First-principles data

Within PBEsol ΔSCF on HSE06 geometries, a Si atom (bonded to 1 H at 1.48 Å and 3 Si at 2.35 to 2.36 Å; 1.0 Å into the Si from the interface) in a stack of SiO2 on Si(001) under 1.5% biaxial tension (remark: atoms' shifts narrowly missed their lab check; one small model of the interface; the frozen core made Si's shifts 12% too large in test molecules) is found to have a core-level Si 2p binding-energy shift (relative to the mean line inside the Si) of -0.04 eV, an initial-state part of the Si 2p shift (relative to the mean line inside the Si) of -0.40 eV and a final-state (screening) part of the Si 2p shift (relative to the mean line inside the Si) of 0.36 eV.